GLLB-SC run on 2H-CuO2Sc in #194, under biaxial strain of -3% in the (0001) plane (remark: doubtful) finished: hole mass (harmonic mean over directions) = 5.694 m_e
PBEsol run on AlB5GaInN8 in #6, (001) biaxial strain, ε∥ = -2.25%, ε⊥ = 0 finished: hole mass (harmonic mean over directions) = 0.996 m_e, energy relative to the unstrained cell = 15.52 meV/atom, mean in-plane stress, positive in tension = -14.38 GPa
GFN1-xTB (tight binding) run on hexagonal diamond Si in #194, ε_[0001] = +1.6%, uniaxial finished: hole mass (harmonic mean over directions) = 0.382 m_e, energy relative to the unstrained cell = 2.652 meV/atom, uniaxial stress, positive in tension = 2.398 GPa [experiment: unstrained Si (Fd-3m): hole mass = 0.52 m_e]
r2SCAN run on tetragonal perovskite O3PbTi, ε_[110] = +0.8%, uniaxial finished: hole mass (harmonic mean over directions) = 0.519 m_e, energy relative to the unstrained cell = 0.484 meV/atom, uniaxial stress, positive in tension = 1.107 GPa
vdW-DF run on AlAs2In2P in #8, ε_[010] = +0.8%, uniaxial finished: hole mass (harmonic mean over directions) = 0.172 m_e
PBE+D3(BJ) run on Al2B3GaN6 in #8, +1.5% strain along the [010] axis, no transverse cell relaxation (remark: doubtful) finished: hole mass (harmonic mean over directions) = 0.812 m_e
PBE run on Al3AsP2 in #25, shear strain of +1.2% between the [001] and [100] directions finished: hole mass (harmonic mean over directions) = 0.324 m_e, energy relative to the unstrained cell = 0.559 meV/atom, shear stress = 0.688 GPa
PBEsol run on AlGaO8Sc2Si in #8, under biaxial strain of +1% in the (010) plane finished: hole mass (harmonic mean over directions) = 2.219 m_e, energy relative to the unstrained cell = 2.159 meV/atom, mean in-plane stress, positive in tension = 3.275 GPa
WC run on Mg4Pb4S7Se in #8 finished: hole mass (harmonic mean over directions) = 0.372 m_e
PBEsol run on LuO7ScSi2 in #5, under biaxial strain of +3.6% in the (100) plane (remark: doubtful) finished: hole mass (harmonic mean over directions) = 3.552 m_e
PBE run on AlGa2InO6 in #8 finished: hole mass (harmonic mean over directions) = 5.629 m_e, shear modulus (Hill average) = 43.34 GPa, Young's modulus (Hill average) = 117.5 GPa, Poisson's ratio (Hill average) = 0.355, longitudinal speed of sound in a polycrystal = 5.972 km/s
PBE run on Ba4CaO5 in #139 finished: hole mass (harmonic mean over directions) = 1.101 m_e
LDA run on MgO2Sn in #129 finished: hole mass (harmonic mean over directions) = 0.669 m_e
rVV10 run on AlBP2 in #187 (remark: doubtful: the gap is so narrow that the bands may be inverted) finished: hole mass (harmonic mean over directions) = 0.714 m_e
PBEsol run on GaInO3 in #148, under biaxial strain of -1.6% in the (0001) plane finished: hole mass (harmonic mean over directions) = 1.447 m_e, energy relative to the unstrained cell = 7.189 meV/atom, mean in-plane stress, positive in tension = -6.254 GPa
PBE run on GaScAl2O6 in I-42m finished: hole mass (harmonic mean over directions) = 1.387 m_e